LDA predicts that MoRh3Al2 in P4/mmm has a theoretical band gap of 0.00 eV.
HSE12 gives the (010) surface of KNa2P in Pmmn (9.6 Å film) a theoretical band gap of 1.13 eV.
HSE06 predicts that a (10-10)-oriented surface of Mg3Y3Au2Cu in P-62m (19.6 Å film) has a theoretical band gap of 0.00 eV.
HSE06 predicts that a film, in (110) orientation, of Sr4Ca3 (about 10 Å thick ({110} on the underlying cubic axes)) has a theoretical band gap of 0.00 eV.